Task: estimate the GGA-PBEsol result for orthorhombic Ta2O5 (space group No. 59) (uniaxial strain ∥ [010]: +1.5%).
Answer: lowest q = 0 optical phonon frequency ν_opt (minus sign if imaginary) 21.07 cm⁻¹, isotropic average of the lattice thermal conductivity tensor at 300 K 11.40 W/(m·K) and directionally averaged lattice thermal conductivity at 300 K without isotope scattering 11.41 W/(m·K)
When Ta2O5 (phase not stated) is measured, the thermal conductivity is 0.2 W/(m K) (thin film coating, photothermal displacement).

Task: estimate the HISS result for monoclinic Zn6Te5Se (space group No. 8).
Answer: computed Eg 2.23 eV

Task: estimate the DD-r²SCANH result for Na3In3SeS5 (space group P31m) (at 1.5 GPa).
Answer: computed smallest direct gap 3.637 eV

Q: What does r²SCAN give for orthorhombic BaPb3SbSe2Br (space group No. 71)?
A: The computed Eg is 0.23 eV.

Task: estimate the PET-MAD-S 1.6 (machine-learned potential) result for tetragonal Y2CdCu (space group No. 123) (remark: without LO-TO splitting).
Answer: ω_max(Γ) 183 cm⁻¹

Task: estimate the WC result for cubic RbAu (space group No. 225) (in the CsAu lattice).
Answer: computed Eg 2.47 eV

Task: estimate the r²SCAN result for hexagonal LaNiAs (space group No. 194).
Answer: lowest q = 0 optical phonon frequency ν_opt (minus sign if imaginary) 78.09 cm⁻¹

Task: estimate the r²SCAN result for cubic ordered CoSn0.25Si1.75 (space group No. 215).
Answer: enthalpy of formation -0.27 eV atom⁻¹

Task: estimate the GGA-PBEsol result for hexagonal TaIrCo (space group No. 194).
Answer: a-axis length 4.222 Å, lattice parameter c 5.302 Å, crystal density 17.54 g/cm³ and mean NN distance 2.509 Å

Task: estimate the GGA-PBEsol result for monoclinic Na2H2Cl3F (space group No. 6).
Answer: enthalpy of formation -1.48 eV atom⁻¹

Q: What does HSE06 give for orthorhombic Pd2B (space group No. 58) (-1.2% equibiaxial strain in (100))?
A: The lowest q = 0 optical phonon frequency ν_opt (minus sign if imaginary) is 90.99 cm⁻¹.

Task: estimate the GGA-PBEsol result for rhombohedral Zn2Ga2O5 (space group No. 160) (-3% equibiaxial strain in (10-10)) (remark: without LO-TO splitting).
Answer: ω_max(Γ) 678 cm⁻¹

Q: What does r²SCAN give for RbCsPb2As2 (space group C2/m) (remark: without LO-TO splitting)?
A: The ω_max(Γ) is 177 cm⁻¹.

Task: estimate the r²SCAN result for tetragonal YCo2SiAs (space group No. 107).
Answer: density of states within about 0.2 eV of the Fermi energy 0.434 states/eV per atom, spin polarization near the Fermi level 7.93 % and maximum spin magnetic moment on a single atom 0.802 μ_B

Task: estimate the WC result for monoclinic GaSc2BP4 (space group No. 6).
Answer: density of states within about 0.2 eV of the Fermi energy 0.210 states/eV per atom

Q: What does HSE06 give for ZnTe (+0.75% equibiaxial strain in (111))?
A: The computed Eg is 2.13 eV.
Measurements on unstrained ZnTe (F-43m) find a band gap of 2.26 eV (bulk).